Computed values

Compound & Symmetry & Case & Functional & Remark & Result \\
\hline
tetragonal Zr₂MoAu & P4/mmm, no. 123 & shear strain of +0.75% between the [100] and [001] directions & r2SCAN & - & softest optical mode frequency at q = 0 (negative if unstable) 101.5 cm^-1 \\
orthorhombic CoAg₅ & Cmmm, no. 65 & - & PET-OMat-S (machine-learned potential) & not the ground state & softest optical mode frequency at q = 0 (negative if unstable) 90.43 cm^-1 \\
BaSrAg2As2 & P-3m1 & - & PET-OMAD-S (machine-learned potential) & - & Hill-averaged shear modulus GH 31.38 GPa; modulus of elasticity (Hill average) 78.16 GPa; elastic constant C11 116.8 GPa; elastic constant C12 39.39 GPa; elastic constant C13 28.78 GPa; elastic constant C33 60.45 GPa \\
tetragonal FeInAl₂ & I4/mmm, no. 139 & - & SevenNet-0 (machine-learned potential) & without LO-TO splitting & highest Γ-point phonon frequency 275 cm^-1 \\
tetragonal PdNi₂Al & P4/mmm, no. 123 & at p = 2.5 GPa & PBEsol & - & softest optical mode frequency at q = 0 (negative if unstable) 159.1 cm^-1 \\
tetragonal Sr₄BaZn & P4/mmm, no. 123 & - & LDA & - & computed band gap 0.00 eV \\
cubic HfRuRhIn & F4̄3m, no. 216 & - & r2SCAN & - & formation energy -0.75 eV per atom \\
hexagonal PbZnSe₂ & P6₃mc, no. 186 & - & PBEsol & without LO-TO splitting & highest Γ-point phonon frequency 209 cm^-1 \\